{"compound": "6-layer stack of InSe in AbbA BccB AbbA BccB AbbA BccB stacking", "system": "bottom-up stacking notation, uppercase anions", "method": "r²SCAN+rVV10", "lattice constant set equal to that of the freestanding monolayer [Å]": 4.005}
{"compound": "parallel-oriented MoS2 bilayer during a lateral shift of its top layer from AbA BcB to AbA CaC stacking", "system": "ε_xx = ε_yy = +1%, atomic planes listed from the bottom, A/B/C for anions and a/b/c for cations", "method": "optB86b-vdW", "remark": "not checked against measurements", "unit-cell parameter frozen at the single-layer value for the imposed strain [Å]": 3.193, "change in the electrostatic potential jump, upper minus lower vacuum [mV]": 125.5, "2D switchable OOP polarization (half the absolute change in dipole moment per area) [pC/m]": 0.555, "2D elastic stiffness c11 (single layer) [N/m]": 128.9, "2D elastic stiffness c12 (single layer) [N/m]": 30.7}
{"compound": "a stack of MoSe2, WSe2 and MoSe2 (bottom to top) in AbA BaB AbA stacking", "system": "sites lettered from the bottom, anions in capitals, strained to a common lattice", "method": "optB86b-vdW", "remark": "not checked against measurements", "a [Å]": 3.293, "binding energy per interface between layers [meV Å⁻²]": 25.29, "potential step (top vacuum minus bottom vacuum) [mV]": 0.0, "2D sheet polarization normal to the plane (positive toward the top) [pC/m]": 0.000}
{"compound": "5-layer stack of WSe2 in AbA BcB CaC BcB CaC stacking", "system": "bottom-up stacking notation, uppercase anions", "method": "r²SCAN+rVV10", "lattice constant set equal to that of the freestanding monolayer [Å]": 3.303, "potential step (top vacuum minus bottom vacuum) [mV]": -96.6, "2D sheet polarization normal to the plane (positive toward the top) [pC/m]": -0.855}
{"compound": "stack of α-In2Se3 (fourfold side down), α-In2Se3 (fourfold side down) and α-In2Se3 (fourfold side up) (bottom to top) in AbBcA CbBaC AcBbA stacking", "system": "bottom-up stacking notation, uppercase anions", "method": "rev-vdW-DF2", "remark": "not checked against measurements", "lattice constant set equal to that of the freestanding monolayer [Å]": 4.057}
{"compound": "antiparallel bilayer of WS2 sliding from AbA BaB to AbA CbC stacking", "system": "bottom-up stacking notation, uppercase anions", "method": "r²SCAN+rVV10", "lattice constant set equal to that of the freestanding monolayer [Å]": 3.173}
{"compound": "4-layer stack of BN in Ab Ca Bc Cb stacking", "system": "bottom-up stacking notation, uppercase anions", "method": "r²SCAN+rVV10", "lattice constant set equal to that of the freestanding monolayer [Å]": 2.498}